First-principles data

an optimally tuned hybrid (PBE-based, with a spin-orbit correction) predicts that TiSn4O10 (P-1) has a computed E_g^dir − E_g (optimally tuned hybrid) of 0.00 eV. r2SCAN+rVV10 gives GaCuSe₂ (#33) a ΔE_f of -0.55 eV atom⁻¹. Measurements on GaCuSe2 (I-42d) find a formation enthalpy of -316.6 kJ/mol, or -0.8203 eV/atom. r2SCAN meta-GGA predicts that the (011) NaCN₂H surface (#57) has a surface formation energy of 0.31 J/m2. HSE06 hybrid DFT predicts that NbTaO₄ (#12) has a ΔE_f of -2.69 eV atom⁻¹.